[r²SCAN+rVV10] Pb2O3 (lead sesquioxide) (space group Pnma, #62): enthalpy of formation = -1.12 eV per atom [expt.: Pb2O3 (P21/c): formation enthalpy = -491.7 kJ/mol (298 K)]
[HSE06] CaPd4Bi2 (space group P42/mnm, #136) (remark: doubtful: it includes the strain energy of another functional's geometry): enthalpy of formation = -0.59 eV per atom